Simulation summary

Formula; Space group; Functional; Result
CdI2-type CoI2; -; r2SCAN+U+rVV10; "Co 3d electron count per atom (filled states) 7.3; VBM-referenced center of mass of the occupied Co 3d partial DOS -3.91 eV; I 5p electron count per atom (filled states) 5.4; VBM-referenced center of mass of the occupied I 5p partial DOS -1.98 eV"
bismuth manganese tin oxide (Bi2MnSnO6); R3, rhombohedral; r2SCAN+U; "Sn–O nearest-neighbor distance 2.04 Å; Mn–O nearest-neighbor distance 2.11 Å; Bi–O nearest-neighbor distance 2.26 Å"
RuTa3Se8; Imm2; r2SCAN+rVV10; calculated fundamental gap including spin–orbit effects 0.00 eV
Th2Rh5Ge2; P4/mmm; r2SCAN; "unscreened Drude plasma frequency ħω_p 3.30 eV; smallest eigenvalue of the unscreened plasma frequency tensor 2.75 eV; lowest plasmon frequency 13.62 eV; opaque-surface solar absorptance α_sol 43 %; luminous transmittance of a 10 nm thick film 22 %; bandwidth of hyperbolic dispersion 0.00 eV"